Calculated properties

According to r2SCAN+U, TlCuInF6 (space group Imma) has an In 5s electron count per atom (filled states) of 0.4, a mean energy of the filled indium 5s states measured from the valence band edge of -5.58 eV, an In 5p electron count per atom (filled states) of 0.5, a mean energy of the filled indium 5p states measured from the valence band edge of -3.89 eV, a F 2p electron count per atom (filled states) of 5.6 and a mean energy of the filled fluorine 2p states measured from the valence band edge of -2.96 eV.

According to r²SCAN, Co1 Fe5 Ge6 (space group P2/m, monoclinic) has a Ge 4p electron count per atom (filled states) of 2.9 and a band center ε_4p − EF of occupied Ge states of -4.10 eV.

According to r²SCAN, Fe1 Ga1 Ge1 (space group Fddd, orthorhombic) has a Ge 4s electron count per atom (filled states) of 1.5, a band center ε_4s − EF of occupied Ge states of -8.79 eV, a Ge 4p electron count per atom (filled states) of 2.7 and a band center ε_4p − EF of occupied Ge states of -4.26 eV.

According to r²SCAN, Cu4 Ga4 Pd1 (space group I4/mmm, tetragonal) has a Ga 4p electron count per atom (filled states) of 2.4 and a band center ε_4p − EF of occupied Ga states of -4.51 eV.

At the r2SCAN+rVV10 level, Na2ZrSnSe4 (space group P2/m) shows a Zr 4d electron count per atom (filled states) of 2.6, a Sn 5s electron count per atom (filled states) of 1.8, a band center ε_5s − EF of occupied Sn states of -5.90 eV, a Sn 5p electron count per atom (filled states) of 1.7, a Se 4p electron count per atom (filled states) of 4.8 and a band center ε_4p − EF of occupied Se states of -3.38 eV.

At the r²SCAN level, Au3 Ge1 Pd4 (space group I4/mmm, tetragonal) shows a Pd 4d electron count per atom (filled states) of 9.4, a band center ε_4d − EF of occupied Pd states of -2.81 eV, an Au 5d electron count per atom (filled states) of 9.7, a band center ε_5d − EF of occupied Au states of -4.26 eV, a Ge 4s electron count per atom (filled states) of 1.5 and a band center ε_4s − EF of occupied Ge states of -9.12 eV.

According to r2SCAN+rVV10, C20H12ClO2PS (space group P-1, triclinic) has an O 2p electron count per atom (filled states) of 4.5, a mean energy of the filled oxygen 2p states measured from the valence band edge of -5.49 eV, a S 3p electron count per atom (filled states) of 3.9, a mean energy of the filled sulfur 3p states measured from the valence band edge of -3.47 eV, a Cl 3p electron count per atom (filled states) of 5.3 and a mean energy of the filled chlorine 3p states measured from the valence band edge of -2.90 eV.

At the r²SCAN level, half-Heusler HoPtBi shows a Ho 5d electron count per atom (filled states) of 2.1, a band center ε_5d − EF of occupied Ho states of -3.07 eV, a Pt 5d electron count per atom (filled states) of 9.0, a band center ε_5d − EF of occupied Pt states of -3.87 eV, a Bi 6s electron count per atom (filled states) of 1.7 and a band center ε_6s − EF of occupied Bi states of -11.84 eV.

According to r2SCAN+rVV10, Br8 Hg2 Pd1 Rb2 (space group C2/m, monoclinic) has a Br 4p electron count per atom (filled states) of 5.5 and a mean energy of the filled bromine 4p states measured from the valence band edge of -2.11 eV.

At the r²SCAN level, Ce2 N7 Np2 (space group Fd-3m, cubic) shows a Ce 5d electron count per atom (filled states) of 1.6, a mean energy of the filled cerium 5d states measured from the valence band edge of -2.71 eV, a Ce 4f electron count per atom (filled states) of 1.0, a mean energy of the filled cerium 4f states measured from the valence band edge of -1.05 eV, a Np 6d electron count per atom (filled states) of 1.9 and a mean energy of the filled neptunium 6d states measured from the valence band edge of -3.48 eV.

At the r2SCAN+rVV10 level, Bi3 Hf1 Zr2 (space group Cmcm, orthorhombic) shows a Hf 5d electron count per atom (filled states) of 3.1, a band center ε_5d − EF of occupied Hf states of -1.75 eV, a Zr 4d electron count per atom (filled states) of 3.1, a band center ε_4d − EF of occupied Zr states of -1.68 eV, a Bi 6s electron count per atom (filled states) of 1.6 and a band center ε_6s − EF of occupied Bi states of -11.16 eV.

According to r2SCAN+rVV10, K1 Rb1 Sb2 Zn2 (space group P-3m1, trigonal) has a Sb 5s electron count per atom (filled states) of 1.8, a mean energy of the filled antimony 5s states measured from the valence band edge of -9.03 eV, a Sb 5p electron count per atom (filled states) of 4.6 and a mean energy of the filled antimony 5p states measured from the valence band edge of -1.91 eV.

At the r²SCAN level, F6 Ir1 Tl2 (space group I4/mmm, tetragonal) shows a Tl 6s electron count per atom (filled states) of 1.9, a mean energy of the filled thallium 6s states measured from the valence band edge of -3.07 eV, a Tl 6p electron count per atom (filled states) of 0.4, a mean energy of the filled thallium 6p states measured from the valence band edge of -4.51 eV, an Ir 5d electron count per atom (filled states) of 6.5 and a mean energy of the filled iridium 5d states measured from the valence band edge of -3.30 eV.

At the r²SCAN level, Al1 Ca1 Ir2 Y1 (space group Imm2, orthorhombic) shows an Y 4d electron count per atom (filled states) of 2.0, a band center ε_4d − EF of occupied Y states of -2.58 eV, an Ir 5d electron count per atom (filled states) of 8.3, a band center ε_5d − EF of occupied Ir states of -2.52 eV, an Al 3p electron count per atom (filled states) of 2.2 and a band center ε_3p − EF of occupied Al states of -3.25 eV.

At the r2SCAN+rVV10 level, Cl4 Ga1 Rb1 (space group Pnma, orthorhombic) shows a Rb 4p electron count per atom (filled states) of 6.0, a mean energy of the filled rubidium 4p states measured from the valence band edge of -8.27 eV, a Ga 4s electron count per atom (filled states) of 0.8, a mean energy of the filled gallium 4s states measured from the valence band edge of -7.44 eV, a Ga 4p electron count per atom (filled states) of 1.5 and a Cl 3p electron count per atom (filled states) of 5.5.

At the r²SCAN level, Hf3Ge2P (space group Immm) shows a Hf 5d electron count per atom (filled states) of 3.0, a band center ε_5d − EF of occupied Hf states of -3.34 eV, a Ge 4s electron count per atom (filled states) of 1.3, a band center ε_4s − EF of occupied Ge states of -9.31 eV, a Ge 4p electron count per atom (filled states) of 3.1 and a band center ε_4p − EF of occupied Ge states of -3.01 eV.